DFT results

a-In-Zn-O (In:Zn = 5:1) containing an H_i defect, charge state -1, H forms a hydroxyl on an O with three In neighbours (2.11, 2.25, 2.26 Å), nearest other O 1.69 Å from H by r²SCAN (remark: a learned potential made the glass; this method's wavenumbers just missed their lab check) → harmonic O-H stretch wavenumber 3345 cm-1, O-H bond length 0.982 Å, Bader charge of H 0.60 e
zinc-blende SiGe, Cu incorporated on the Si sublattice (Cu_Si), an ordered alloy, charge 0, spin 1/2, about Cs symmetry, nucleus: Cu with 4 Ge at 2.33 to 2.39 Å, part of the defect, 2.39 Å from the atom with the most spin by PBEsol on HSE06 geometries (remark: transition-metal guests' couplings missed their lab check; not the lowest state that a search found; not HSE06's ground state; probably depends on the cell's size; a mean over unlike nuclei or directions; sensitive to the k-mesh; rough, as it's sensitive to the k-mesh; the orbital term is left out, and may be large) → axial ⁶³Cu hyperfine coupling b (A∥ = a + 2b) 38.8 MHz